r2SCAN run on CuWO3 (space group P2/c) finished: ρ_calc = 7.32 g/cm3, decomposition energy (negative if stable) = 59 meV per atom, cohesive energy (E_coh) = 5.87 eV atom⁻¹, electronic density of states at the Fermi level N(EF) = 0.11 per eV per atom
r2SCAN run on As2CuIn3Se2 (space group P-4m2, #115) finished: ρ_calc = 5.60 g/cm3, decomposition energy (negative if stable) = 9 meV per atom, electronic density of states at the Fermi level N(EF) = 0.50 per eV per atom
r²SCAN+U run on FeO7P2Sr (space group P21/c, #14) finished: ρ_calc = 3.73 g/cm3, decomposition energy (negative if stable) = -6 meV per atom
r2SCAN run on calcium cobalt carbide (Ca3Co13C2) (space group P6/mmm, #191) finished: ρ_calc = 6.59 g/cm3, decomposition energy (negative if stable) = 153 meV per atom, cohesive energy (E_coh) = 4.51 eV atom⁻¹, electronic density of states at the Fermi level N(EF) = 0.96 per eV per atom